First-principles data

Q: What does DFT (PBE) give for a neutral nitrogen-site vacancy in TiTaN2 [P-3m1] (36-atom cell, chemical potentials of the pure elements)?
A: The formation energy is 3.26 eV.

Q: What does DFT (PBEsol) give for a neutral magnesium antisite on the lithium site in Li3Mg3Hg2 [P-6m2] (24-atom cell, chemical potentials of the pure elements)?
A: The formation energy is 0.10 eV.

Task: estimate the SevenNet-0 (machine-learned potential) result for a neutral rubidium-site vacancy in CsRbI2 [R-3m] (28-atom cell, chemical potentials of the pure elements).
Answer: formation energy 2.38 eV

Q: What does PET-MAD-S 1.6 (machine-learned potential) give for a neutral silicon-site vacancy (site 2 of 3) in SiC [C2] (C-rich case, periodic cell with 30 atoms)?
A: The formation energy is 1.34 eV.

Task: estimate the DFT (LDA) result for a neutral interstitial hydrogen atom in Si2CO6 [C2] (36-atom cell, chemical potentials of the pure elements).
Answer: formation energy 2.08 eV

Q: What does rev-vdW-DF2 give for a neutral sulfur antisite on the molybdenum site (next to 6 Te) in Mo2STe3 [P3m1] (24-atom cell, chemical potentials of the pure elements)?
A: The formation energy is 2.24 eV.

Q: What does revPBE give for a neutral Ru-on-Rh antisite in Ru2RhNiAl4 [R-3m] (32-atom cell, from the pure elements) (remark: doubtful: it includes the strain energy of another functional's geometry)?
A: The formation energy is 0.77 eV.

Q: What does vdW-DF2 give for a neutral tin antisite on the sulfur site in Ta3SnS6 [P63/mcm] (40-atom cell, chemical potentials of the pure elements) (remark: doubtful: it includes the strain energy of another functional's geometry)?
A: The formation energy is 3.90 eV.

Task: estimate the SevenNet-l3i5 (machine-learned potential) result for a neutral selenium-site vacancy (next to 6 Cd) in Cd3MgSe4 [R-3m] (32-atom cell, chemical potentials of the pure elements).
Answer: formation energy 1.57 eV

Task: estimate the rev-vdW-DF2 result for a neutral interstitial carbon atom in TaNbS3Se [P3m1] (24-atom cell, chemical potentials of the pure elements).
Answer: formation energy 3.08 eV

Task: estimate the DFT (PBE) result for a neutral interstitial hydrogen atom in Ga2NP [R3m] (28-atom cell, chemical potentials of the pure elements).
Answer: formation energy 0.16 eV

Q: What does DFT (r2SCAN) give for a neutral B interstitial in Pd6AlBBi [P-6] (27-atom cell, from the pure elements)?
A: The formation energy is 0.42 eV.

Task: estimate the DFT (PBEsol) result for a neutral In vacancy (site 2 of 2) in InGa2N3 [P3m1] (36-atom cell, from the pure elements).
Answer: formation energy 5.75 eV

Q: What does DFT (r2SCAN) give for the neutral indium self-interstitial in In5AlP4As2 [P3m1] (36-atom cell, chemical potentials of the pure elements) (remark: doubtful)?
A: The formation energy is 3.07 eV.

Q: What does PET-OMat-S+D3(BJ) (machine-learned potential) give for a neutral cadmium antisite on the selenium site (site 1 of 2) in Cd5S3Se2 [Cm] (30-atom cell, chemical potentials of the pure elements)?
A: The formation energy is 3.46 eV.

Q: What does PET-MAD-S 1.6+D3(BJ) (machine-learned potential) give for a neutral indium-site vacancy (site 1 of 4) in In4Ga2P3As3 [P1] (24-atom cell, chemical potentials of the pure elements)?
A: The formation energy is 4.19 eV.